[DFT-LDA] Pd₃Si in C2/m: density of states within about 0.4 eV of the Fermi level = 0.280 states/eV per atom
[r²SCAN] LaLuScCu₃ in I4/mmm: density of states within about 0.4 eV of the Fermi level = 0.740 states/eV per atom
[r²SCAN] Ti₃Au₂Pb in P4/mmm: density of states within about 0.4 eV of the Fermi level = 0.811 states/eV per atom, spin polarisation near the Fermi level = 24.75 %, highest zone-centre vibration of the computed cell = 227.0 cm⁻¹, largest spin moment on one atom = 1.152 μB
[r²SCAN+rVV10+SOC] Ga3N2As in P3m1, +2% biaxial strain in the (10-10) plane, other dimensions held: density of states within about 0.4 eV of the Fermi level = 0.089 states/eV per atom, energy relative to the unstrained cell = 10.63 meV/atom, mean in-plane stress, positive in tension = 5.564 GPa
[OFR2] Ti₂CoAl₈ in P4/mmm: density of states within about 0.4 eV of the Fermi level = 0.454 states/eV per atom
[DFT-LDA] V₃ZrS₅Te₃ in P3m1: density of states within about 0.4 eV of the Fermi level = 0.790 states/eV per atom, spin polarisation near the Fermi level = 40.82 %, largest spin moment on one atom = 1.127 μB
[MS2] AlB2-type TiB₂ in P6/mmm: density of states within about 0.4 eV of the Fermi level = 0.142 states/eV per atom
[r²SCAN+SOC] Ba₂SrCu₃O₆ in C2/m, +2.4% biaxial strain in the (100) plane, other dimensions held (remark: doubtful: the average over energy may be far from the value at the Fermi level itself, and can even change the other way): density of states within about 0.4 eV of the Fermi level = 0.225 states/eV per atom
[PBEsol+SOC] MnCoB in Ima2: density of states within about 0.4 eV of the Fermi level = 0.962 states/eV per atom, largest spin moment on one atom = 2.023 μB, largest orbital moment on one atom, in size = 0.035 μB
[HSE] LaCo₂Sb₂ in Fmmm (remark: doubtful: it relaxed to a cell whose proportions differ from the given one's by over 8%): density of states within about 0.4 eV of the Fermi level = 0.339 states/eV per atom, spin polarisation near the Fermi level = -1.38 %, largest spin moment on one atom = 1.938 μB
[optB88-vdW] ordered CdNSe₀.₅S₂.₅ in P1: density of states within about 0.4 eV of the Fermi level = 0.180 states/eV per atom
[BEEF-vdW] Pb₃Si₃Ge₂ in Pmm2: density of states within about 0.4 eV of the Fermi level = 0.261 states/eV per atom, energy of mixing from Pb3Ge5 and Pb3Si5 in the Pmm2 structure = 30.61 meV/atom
[r²SCAN] Mg4La2Zn3Hg in Amm2: density of states within about 0.4 eV of the Fermi level = 0.714 states/eV per atom, highest zone-centre vibration of the computed cell = 264.5 cm⁻¹
[r²SCAN+SOC] Mo₂RuIr₅Al₄ in I4/mmm, -1.6% uniaxial strain along [100]: density of states within about 0.4 eV of the Fermi level = 0.295 states/eV per atom
[GGA-PBEsol] Y₄RuNi in I422: density of states within about 0.4 eV of the Fermi level = 1.118 states/eV per atom, highest zone-centre vibration of the computed cell = 182.9 cm⁻¹
[HSE] Mg6Hf2ZrIn3 in C2/m, at 8 GPa: density of states within about 0.4 eV of the Fermi level = 0.332 states/eV per atom
[r²SCAN+D3(BJ)] TaPt2Se5Te in Cm: density of states within about 0.4 eV of the Fermi level = 0.272 states/eV per atom
[vdW-DF3-opt1] In₃Sn₂GeSb₃ in R3: density of states within about 0.4 eV of the Fermi level = 0.390 states/eV per atom, energy of mixing from InSnSb and InGeSb in the P3m1 structure = 6.522 meV/atom
[HISS] CsCl-type LuZn: density of states within about 0.4 eV of the Fermi level = 0.489 states/eV per atom, highest zone-centre vibration of the computed cell = 146.2 cm⁻¹
[r²SCAN+rVV10] ordered Hf₀.₇₅Zr₀.₂₅Se₁.₂₅Te₀.₇₅ in P3m1, on the lattice of Hf3TiSe5Te3: density of states within about 0.4 eV of the Fermi level = 0.206 states/eV per atom
[GGA-PBEsol] Zr4V3CrGe4 in C2/m, at 15 GPa: density of states within about 0.4 eV of the Fermi level = 0.470 states/eV per atom
[r²SCAN] La₂CoNiSe₆ in R3̄: density of states within about 0.4 eV of the Fermi level = 0.512 states/eV per atom
[LAK] La2W4PbSiGe2C2 in I4mm: density of states within about 0.4 eV of the Fermi level = 0.397 states/eV per atom
[optB88-vdW] Sc₂Co in I4/mcm: density of states within about 0.4 eV of the Fermi level = 1.193 states/eV per atom